r2SCAN+rVV10 with HSE06 band edges predicts that Hf vacancy in Hf2TiS6 (space group C2/m) (in the growth that favours it most) has a formation energy with Fermi level at valence band top (charge 0) of 2.52 eV.
r2SCAN+rVV10 predicts that a SnGeS$_3$(100) slab (space group P2$_1$/c, No. 14) (terminated by S over Ge, from the bulk band edges) has an electron affinity of 3.99 eV.
r²SCAN gives a La$_3$Pd$_5$Si(011) slab (space group Imma, No. 74) (terminated by 2 Pd over LaPd$_2$) a work function of 3.90 eV.
r2SCAN+rVV10 predicts that a Ba$_2$SiP$_2$(011) slab (space group P2$_1$/c, No. 14) (terminated by Ba over BaP) has a surface energy of 0.72 J/m2.
HSE06 predicts that the Se$_\text{As}$ defect in Ca$_4$AsPO (space group I4mm, No. 107) has a transition level above valence band (+1/0) of 2.03 eV and a transition level below conduction band (+1/0) of 0.00 eV.
r²SCAN gives C$_\text{Si}$-O$_\text{i}$ in 4H-SiC (space group P6$_3$mc, No. 186) (remark: C_Si–O_i(+3) can rearrange into a lower defect; the host may rearrange around C_Si–O_i(+3); C_Si–O_i(+1) can rearrange into a lower defect; C_Si–O_i can rearrange into a lower defect) a transition level above valence band (+3/+1) of -0.22 eV.
r2SCAN with HSE06 band edges predicts that the Mg$_\text{La}$ defect in LaY$_3$O$_6$ (space group C2, No. 5) (Wyck. 2a, frac. coords. 0 0 0) has a unpaired electrons (charge +1) of 0.00, a unpaired electrons (charge 0) of 1 and a unpaired electrons (charge -1) of 0.00.
r2SCAN with HSE06 band edges gives the Al$_\text{Ge}$ defect in Cu$_2$CdGeSe$_2$S$_2$ (space group C2, No. 5) (in the growth limit that most favours this defect) a formation energy with Fermi level in mid gap of 0.59 eV.
r²SCAN gives the V$_\text{Nb}^{×}$ defect in Nb$_4$BC$_2$ (space group Cmcm, No. 63) (8f site at (0, 0.27, 0.62), Nb-rich conditions) a formation energy of 4.09 eV.
HSE06 gives a random alloy of Cu3Sb0.625As0.375S4 (space group I-42m) a computed band gap of 0.54 eV.
PBE0 gives Y$_\text{Hf}$-V$_\text{O}$ in hafnon (HfSiO$_4$) a binding energy (positive if they attract) (Y_Hf(-1) + v_O(+2) → Y_Hf–v_O(+1)) of 0.98 eV, a binding energy (positive if they attract) (Y_Hf(-1) + v_O(0) → Y_Hf–v_O(-1)) of 0.34 eV, a binding energy (positive if they attract) (Y_Hf(-1) + v_O(-1) → Y_Hf–v_O(-2)) of -0.18 eV and a binding energy (positive if they attract) (Y_Hf(-1) + v_O(-2) → Y_Hf–v_O(-3)) of -0.97 eV.
r2SCAN with HSE06 band edges gives the F$_\text{S}$ defect in AgBi$_2$InS$_5$ (space group Cmc2$_1$, No. 36) (4a site at x = 0, y = 0.43, z = 0.93, growth conditions giving the lowest defect formation energy) a formation energy with Fermi level at valence band top (charge +1) of -0.38 eV, a formation energy with Fermi level at valence band top (charge 0) of 0.96 eV and a formation energy with Fermi level at valence band top (charge -1) of 2.57 eV.
r2SCAN+U predicts that an Y$_3$VO$_5$(OH)$_3$(001) slab (space group P2$_1$/m, No. 11) (terminated by 2 O over 3 H) has a surface energy of 0.83 J/m2.
HSE06 gives the (110) surface of Ca3Ga2Si3O12 (space group Ia-3d) (ending in half a plane of O over Ga2O2, from the bulk band edges) an ionization energy of 8.84 eV.
HSE06 gives the (110) surface of CuC2N3 (space group Cmcm) (ending in N over 2 C, from the bulk band edges) an electron affinity of 3.16 eV.
r2SCAN with HSE06 band edges gives the V$_\text{O}$ defect in tetragonal BaWO$_4$ (remark: further charges may be stable) a zero phonon line (hole capture at charge 0) of 3.40 eV, a relaxation energy (hole capture at charge 0) of 1.02 eV, a mean phonon energy (hole capture at charge 0) of 39 meV, a classical barrier to nonradiative capture (hole capture at charge 0) of 1.39 eV, an emission peak if radiative (hole capture at charge 0) of 2.38 eV and an emission width at 300 K (hole capture at charge 0) of 0.59 eV.